compound & case & functional & remark & energy change on moving the solute from a substitutional site in bulk CuAl$_{2}$ to the most stable segregation site [eV] \\
\hline
Zr replacing Al at the (211) twin in θ CuAl$_{2}$ & one segregated atom for every 0.74 nm² of boundary & RPBE & not checked against measurements & -0.40 \\